The (110) surface plane of Fe2Ge (iron germanide) in I4/mmm (d_slab = 10.8 Å) was studied in HISS (remark: doubtful: it includes the strain energy of another functional's geometry), where its surface energy equals 0.6 J/m2.

AuAg15In4 in P4/mmm was studied in LDA, where its density of states within about 0.4 eV of the Fermi level equals 0.307 states/eV per atom.